- CrBaF4 in I4/mcm, no. 140, (101)-oriented surface, terminated by half a layer of Cr, with F beneath: r2SCAN+U displacement of surface chromium atoms away from the middle of the slab -1.11 Å
- Ir2CaP2 in P3221, no. 154, (10-10)-oriented surface, P-terminated, with Ca beneath, from the bulk band edges: HSE06 E_vac − E_CBM 3.24 eV
- PtNbSi in Pnma, no. 62, pair of Nb_Pt and Pt_Nb antisite defects, charge: 0: r2SCAN site-exchange energy for two neighboring atoms 2.11 eV
- HfZrO4 in Pc, Mg on Hf's site next to interstitial H, an ordered alloy: PBE0 (remark: the host may rearrange around Mg_Hf–H_i(+1)) (-/+) transition level above the valence band 1.45 eV
- D8m pentatungsten trisilicide, isolated Ru solute atom: r2SCAN (remark: it replaces W; with a chemical potential of 0.0 eV for the replaced atom) impurity solution energy relative to its pure element -0.17 eV
- B27 titanium monosilicide, silicon vacancy diffusion, path: the easiest: r2SCAN on a learned potential's paths barrier height for migration 0.74 eV
- Cu10Sn3 in P63/m, (10-10) surface, ending in 2 Cu over Cu5Sn: r2SCAN mean in-plane tensile surface stress 2.3 N/m
- Y3Ge4 in Cmcm, no. 63, isolated As solute atom: r2SCAN (remark: it replaces Ge; with a chemical potential of -0.22 eV for the replaced atom) impurity solution energy relative to its pure element -1.26 eV
- TiGe2O6 in C2/c, no. 15, oxygen vacancy (VO), site 8f at 0.14 0.23 0.24: r2SCAN with HSE06 band edges spectral width of the emission at room temperature (h⁺ capture, initial q = -1) 0.60 eV
- Al0.733Mn0.267As in F-43m, no. 216, random-alloy phase: r2SCAN average Al–As nearest-neighbor distance 2.46 Å, average Mn–As nearest-neighbor distance 2.48 Å
- BT2 in Pnma, no. 62, oxygen self-interstitial (O_i): DD-RSH-CAM (+/2+) double donor level above the valence band 1.65 eV, (+/2+) double donor level below the conduction band 4.38 eV, (0/+) donor level above the valence band 2.13 eV, donor ionization energy (0/+) 3.89 eV, (2-/0) transition level above the valence band 4.12 eV, (2-/0) transition level below the conduction band 1.91 eV
- CuSrSF in P4/nmm, no. 129, fluorine-on-sulfur antisite defect (FS), in the growth that favours it most: r2SCAN with HSE06 band edges E_f(q = +1, E_F = E_VBM) 1.05 eV, E_f(q = 0, E_F = E_VBM) 2.66 eV, E_f(q = -1, E_F = E_VBM) 3.84 eV
- ordered Cd0.2Zn0.8Se in I-4m2, no. 119, indium substituting for cadmium (InCd): HSE06 (0/+) donor level above the valence band 2.09 eV, donor ionization energy (0/+) 0.02 eV
- Si2N2O in Cmc21, F on O's site next to N on O's site: r2SCAN (remark: F_O–N_O(-2) has rearranged away from the named sites) metastable (2-/-) double acceptor level above the valence band 2.96 eV
- SnKPS4 in P21/c, no. 14, nitrogen substituting for sulfur (NS), site 4e at 0.13 0.08 0.93: r2SCAN with HSE06 band edges acceptor ionization energy (-/0) 0.84 eV, (-/0) acceptor level below the conduction band 1.72 eV
- CuAu-I ordered In0.5Ga0.5As, beryllium-tellurium pair (BeGa–TeAs), an ordered alloy: r2SCAN lowest energy found relative to the nearest-neighbour configuration for defects 4.84 Å apart in charge state 0 0.19 eV, lowest energy found relative to the nearest-neighbour configuration for defects 5.01 Å apart in charge state 0 0.19 eV
- zinc(II) oxide in P63mc, no. 186, (11-20)-oriented surface, ZnO-terminated, with ZnO beneath, from the bulk band edges: HSE06 E_vac − E_CBM 4.51 eV [measured: ZnO (wurtzite, P63mc): electron affinity = 4.35 eV]
- Sr2RhO4 in I41/acd: r2SCAN Rh–O nearest-neighbor distance 1.96 Å, Sr–O nearest-neighbor distance 2.46 Å
- ordered Ba0.25Sr0.75O in Cmmm, no. 65, neutral oxygen vacancy (VO), site 4h at 0.26 0 0.5, O-rich: r2SCAN formation energy before geometry optimization 6.97 eV
- ordered Cd0.5Zn0.5Se in R3m, no. 160, selenium-on-cadmium antisite defect (SeCd): r2SCAN+rVV10 with HSE06 band edges (remark: further charges may be stable) (+/2+) double donor level above the valence band 0.20 eV, (+/2+) double donor level below the conduction band 1.53 eV, (0/+) donor level above the valence band 0.50 eV, donor ionization energy (0/+) 1.23 eV, (2-/0) transition level above the valence band 1.47 eV, (2-/0) transition level below the conduction band 0.26 eV
- IrCoMn2Ti2Si2 in P-4m2, no. 115, (100)-oriented surface, TiMnCoSi-terminated, with TiMnIrSi beneath, from the bulk band edges: r2SCAN E_vac − E_CBM 4.05 eV
- Ba5Nb4O15 in P-3m1, Ba migration by the vacancy mechanism, charge: 2, path: the easiest: HSE06 on a learned potential's paths barrier height for migration 0.92 eV
- beta-platinum(IV) oxide, lithium interstitial defect (Li_i), in equilibrium with the phases into which the crystal would decompose: r2SCAN with HSE06 band edges (remark: further charges may be stable) defect formation enthalpy with the Fermi energy at midgap 1.29 eV
- Be$_2$Ge$_2$As$_3$P in C2, dysprosium replacing germanium, at the chemical potential limit most favorable to the defect: r2SCAN with HSE06 band edges E_f(q = +1, E_F = E_VBM) 3.71 eV, E_f(q = 0, E_F = E_VBM) 3.31 eV, E_f(q = -1, E_F = E_VBM) 3.35 eV
- BiSbTe in Pnma, no. 62, (210)-oriented surface, Te-terminated, with Bi, Sb and Te beneath: r2SCAN+rVV10 mean in-plane tensile surface stress -0.3 N/m
- Y(SH)2I in P21/m: r2SCAN+rVV10 single-layer thickness (outermost atoms, center to center) 6.34 Å, bulk layer spacing d 7.81 Å, shortest interatomic distance between layers 2.92 Å
- Yb2O2(CN2) in P-3m1, (10-10) surface, ending in half a plane of CN2 over YbO: r2SCAN specific surface energy 1.16 J/m²
- Ti3Ca2O8 in C2/m, no. 12, calcium-on-titanium antisite defect (CaTi), site 4h at 0 0.27 0.5: r2SCAN with HSE06 band edges (remark: further charges may be stable) (2-/-) double acceptor level above the valence band 1.17 eV, (2-/-) double acceptor level below the conduction band 3.25 eV
- Rh2CoSe4 in C2/m, no. 12, (100)-oriented surface, Co-terminated, with 2 Se beneath: r2SCAN work function 4.12 eV
- Ba2P2TeO9 in P-1, no. 2, antimony substituting for tellurium (SbTe): HSE06 (-/+) transition level above the valence band 1.84 eV, (-/+) transition level below the conduction band 3.32 eV
- ordered BaTe0.25Se0.5S0.25 in Imma, no. 74, (001)-oriented surface, Ba2TeSe-terminated, with Ba2SeS beneath, from the bulk band edges: r2SCAN+rVV10 E_vac − E_CBM 2.76 eV
- CrVO4-type indium(III) phosphate in Cmcm, no. 63, carbon substituting for oxygen (CO), site 8f at 0 0.25 0.06: r2SCAN with HSE06 band edges (+/2+) double donor level above the valence band 1.64 eV, (+/2+) double donor level below the conduction band 2.82 eV, (2-/-) double acceptor level above the valence band 4.12 eV, (2-/-) double acceptor level below the conduction band 0.35 eV